HfO2 (hafnium(IV) oxide) (Pbca, orthorhombic), (001) surface, 15.2 Å thick by optB88-vdW -> E_vac − E_CBM 3.8 eV; vs experiment: HfO2 (phase not stated): electron affinity 2.5 eV